Computed values

compound & symmetry & functional & theoretical Eg [eV] \\
\hline
rubidium yttrium neptunium oxide Rb4YNp3O12 & Im-3m & HSE06 & 2.77 \\
C13H14N4S & Pc & HSE06 & 4.15 \\